GGA-PBEsol predicts that Fe₅Ir (101) (space group P4/mmm, no. 123) (d_slab = 10.7 Å) has a γ_surf of 2.92 J/m2.